Simulation summary

formula  space group  case  functional  remark  result
amorphous Ga-Zn oxide (Ga:Zn = 1:1)  -  O atom (bonded to 2 Ga and 2 Zn; 3.12 Å from the defect) at an O vacancy holding one H (charge -1; as H on metal; the missing O was bonded to 2 Ga and 2 Zn; nearest metals Ga at 1.3 Å, Zn at 1.8 Å, Zn at 2.1 Å, Zn at 3.2 Å and Zn at 3.4 Å)  HSE06 on r²SCAN geometries  such values missed their lab check; a learned potential made the glass; metals trap two of the electrons, and in HSE06 such forms are almost never as stable as charge +1  nuclear quadrupole coupling constant C_Q of ¹⁷O -1.97 MHz
a free-standing (110) film of 8 cation layers cut from monoclinic (P21/c) ZrO2  -  with 1 × (O replaced by 2 F) on each face per 39 Å² cell  r²SCAN+rVV10  not checked against measurements  average nearest-neighbour bond length in cation plane 1 counted inwards from the surface (mean of upper and lower faces) 2.085 Å; average nearest-neighbour bond length in cation plane 2 counted inwards from the surface (mean of upper and lower faces) 2.143 Å; average nearest-neighbour bond length in cation plane 3 counted inwards from the surface (mean of upper and lower faces) 2.136 Å; average nearest-neighbour bond length in cation plane 4 counted inwards from the surface (mean of upper and lower faces) 2.143 Å
gas-phase EI fragmentation AlBr₂I + e⁻ → [AlBrI]⁺ + Br + 2e⁻  -  -  r²SCAN-D4//ωB97X-D3(BJ)  not checked against measurements  E_th (thermochemical, 0 K) 11.57 eV
rutile TiO₂ with 1 Ti replaced by Al and 1 by V in a supercell of 8 formula units  -  lowest in energy of the arrangements tried, relaxed to σ_ij = 0, P1 space group, indexed on the ideal rutile cell with a ≤ b  PBEsol  not checked against measurements; the cell is polar, so this may be a frozen ferroelectric's response; undoped rutile TiO2 comes out much too soft; includes local shifts around the defects  ionic polarization calculated from formal charges 12.2 μC cm⁻²
a-InGaZnO (In:Ga:Zn = 3:1:2) with one O atom replaced by F  -  host O site with Ga/Zn/Zn/In neighbours originally at 1.85/2.02/2.05/2.11 Å  HISS  a learned potential made the glass; not checked against measurements; one site in one model; the ion has left its site, so it's more like an interstitial near a neutral vacancy; includes a lasting rearrangement of the glass  (+/−) defect level below the bottom of the conduction band -0.58 eV
Ni-terminated δ-Ni₂Si(100) with Cu substituted for one Ni atom 0.7 Å below the surface  -  lattice parameters b < a < c  BEEF-vdW on rescaled rev-vdW-DF2 geometries  the same calculation in rev-vdW-DF2 missed its lab check on pure metals; the clean slab may be magnetic  Cu-for-Ni substitutional energy E_subst (reference states: pure solid Cu, pure ferromagnetic solid Ni) 0.42 eV
SiHN(CH₃)₂ on the Si/Ti-terminated C54 TiSi₂(131) surface (a < b < c setting)  -  -  optB88-vdW//rev-vdW-DF2  the same calculation in rev-vdW-DF2 missed its lab check  reaction energy of formation from gaseous CH₄, NH₃, SiH₄ and H₂ -0.37 eV
bixbyite indium(III) oxide  -  V(O)-Hᵢ pair, spin-polarized, total moment 0 μB at charge state +3 and 1 μB at charge state +2  HISS  one charge is never the lowest (negative U); the pair isn't bound at some charges; from an extrapolated curve; such barriers missed their lab check, and real ones can be far lower  classical barrier for electron capture at charge state +3 (configuration-coordinate diagram) 0.00 eV; Marcus barrier for electron capture in charge state +3 0.00 eV
fragmentation of an isolated CF₂BrCF₂Br molecule into CF₂Br⁻ and CF₂Br upon electron attachment  -  parent molecule: 1,2-dibromotetrafluoroethane  CCSD(T)//ωB97X-D3(BJ)  not checked against measurements  E_th (thermochemical, 0 K) 1.50 eV
gaseous GeH2(vinyl)  -  name: dihydrido(vinyl)germanium  CCSD(T)//ωB97X-D3(BJ)  not checked against measurements  ionisation energy (vertical) 7.89 eV; ionization energy (adiabatic) 7.17 eV; VEA 0.98 eV; adiabatic electron affinity (EA_a) 1.58 eV; VDE of the anion 2.12 eV
Hf,C-codoped wurtzite Al₀.₇₅Sc₀.₂₅N with 4.17% of the cation sites occupied by Hf and 4.17% of the anion sites by C  -  relaxed lattice parameters and positions (zero stress), one Al₃₄Sc₁₂Hf₂C₂N₄₆ SQS, no configurational averaging  HSE06  the same calculation in r2SCAN+rVV10 missed its lab check  k_t² 19.5 %
IrF₆* + Al* → IrF₅* + AlF* on the Al/Ir-terminated IrAl(110) surface  -  -  optB88-vdW//rev-vdW-DF2  this method puts whole depositions too far uphill; the surface itself rearranges  energy change of the surface reaction, each species adsorbed on its own -3.60 eV
the gas-phase reaction GaH2(OtBu) → GaH2 + OtBu  -  -  a collision-limit estimate on CCSD(T)//PBE0-D3(BJ)  not checked against measurements  upper bound on log10(k∞/s⁻¹) at 200 °C -26.6; upper bound on log10(k∞/s⁻¹) at 300 °C -18.8; upper bound on log10(k∞/s⁻¹) at 400 °C -13.2
dehydrated amorphous SiO₂ with strained, exposed Si sites and 1.4 free OH/nm²  -  C atom (in CF2; bonded to 2 F, and to O and Si of the surface) of reacted CF2 (inserted into a surface Si-O bond), coverage = 0.69/nm2  HSE06 ΔSCF on r²SCAN+rVV10 geometries  not checked against measurements; one small patch, and a learned potential made the glass; the surface is metastable, as it has a lower form; other products may be lower  C 1s binding energy shift relative to C bonded to 2 F in gas-phase CF₂ -1.84 eV
monoclinic HfO₂(001) after fluorination, with 7.6 F atoms/nm² in bridge sites  -  surface Hf atom (bonded to 4 O and 2 F, and to Cl of the adsorbate; 0.9 Å below the adsorbate-free surface's top heavy atom) beside reacted SiMe3Cl (split into C3H9Si (on O) and Cl (on Hf)), coverage = 0.95/nm2  PBEsol ΔSCF on r²SCAN+rVV10 geometries  its lab check passed, but had no case like this; one of several forms of this termination; the surface is metastable, as it has a lower form; its calibration, in a metal, may not carry over; other products may be lower; less sure for a transition metal in a compound  binding energy E_b of the hafnium 4f7/2 level with respect to the vacuum level of the surface without adsorbates (calibrated to one measured line) 22.60 eV
GeSi3  P-4m2  H on Ge's site, an ordered alloy  DD-RSH-CAM  may be too deep; this method missed its lab check  (0/−) defect level above the top of the valence band 0.56 eV; (0/−) defect level below the bottom of the conduction band 0.33 eV